Computed values

When Zr5Ga2Sb in I4/mcm is calculated with DFT (r2SCAN), the (ρλ)_max (worst transport axis) is 24.2 ×10⁻¹⁶ Ω m².
We ran DFT (r2SCAN) on Sr2CoCuN in P4/mmm and found that its (ρλ)_max (worst transport axis) is 25.6 ×10⁻¹⁶ Ω m².
When Ni4Zn3In in R-3m is calculated with DFT (r2SCAN), the (ρλ)_max (worst transport axis) is 8.27 ×10⁻¹⁶ Ω m².
We ran DFT (r2SCAN) on Hf2ZrFe4Si4 in Immm and found that its (ρλ)_max (worst transport axis) is 33.6 ×10⁻¹⁶ Ω m².
We ran DFT (r2SCAN) on CaYCu4Si4 in P4/mmm and found that its (ρλ)_max (worst transport axis) is 17.1 ×10⁻¹⁶ Ω m².
When Ni2RhPtSi2 in P4mm is calculated with DFT (r2SCAN), the (ρλ)_max (worst transport axis) is 16.1 ×10⁻¹⁶ Ω m².
We ran DFT (r2SCAN) on Sc3Pt2Si4 in C2/m and found that its (ρλ)_max (worst transport axis) is 35.7 ×10⁻¹⁶ Ω m².
We ran DFT (r2SCAN) on La2Pt3 in Cmce and found that its (ρλ)_max (worst transport axis) is 43.0 ×10⁻¹⁶ Ω m².